{"compound": "Nb4VN5", "space_group": "P63/mmc", "system": "double counting: fixed, bands: r2scan, kelvin: 600", "method": "r2SCAN+DMFT at 600 K with a fixed double counting, paramagnetic", "DMFT-calculated electronic gap of the paramagnet [eV]": 0.0}
{"compound": "LuFeC", "space_group": "P42/mmc", "system": "double counting: fixed, bands: r2scan, kelvin: 600", "method": "r2SCAN+DMFT at 600 K with a fixed double counting, paramagnetic", "DMFT-calculated electronic gap of the paramagnet [eV]": 0.0}
{"compound": "Nb5Al2C3", "space_group": "R-3m", "method": "r2SCAN+DMFT at 600 K with a fixed double counting, paramagnetic", "DMFT-calculated electronic gap of the paramagnet [eV]": 0.0, "DMFT quasiparticle mass enhancement m*/mb": 1.07, "DMFT Sommerfeld coefficient per mole of formula units [mJ/(mol K²)]": 6.8, "largest instantaneous local magnetic moment along one axis from DMFT [μB]": 1.69, "largest long-time local moment (z component, paramagnetic DMFT) [μB]": 0.04}
{"compound": "ScHfMn3Co", "space_group": "Cm", "system": "double counting: fixed, bands: pbesol, kelvin: 600", "method": "PBEsol+DMFT at 600 K with a fixed double counting, paramagnetic", "DMFT-calculated electronic gap of the paramagnet [eV]": 0.0, "DMFT quasiparticle mass enhancement m*/mb": 2.74, "DMFT Sommerfeld coefficient per mole of formula units [mJ/(mol K²)]": 92.1, "DMFT local moment m_loc on long timescales [μB]": 1.67, "instantaneous local moment from dynamical mean-field theory [μB]": 2.59}